DFT results

With vdW-DF, we obtain for the (001) surface of BaTiO3 (space group P21/m) (6.3 Å film) (remark: doubtful: it includes the strain energy of another functional's geometry) a surface formation energy of 0.47 J m⁻².